Formula; Case; Theory; Shortest bond from adsorbate N to surface Co [Å]
N2 adsorbed on bare Co(0001); coverage 1.19 per nm², intact; rev-vdW-DF2; 1.81